We ran rev-vdW-DF2 on CH₃Br adsorbed on the Mo(110) surface and found that its zero-point energy change on adsorption is -0.01 eV, its net Bader charge on the adsorbate is -0.13 e, its work function change on adsorption (one adsorbate per 1.12 nm²) is -0.70 eV and its highest harmonic wavenumber of the adsorbate is 3118 cm-1.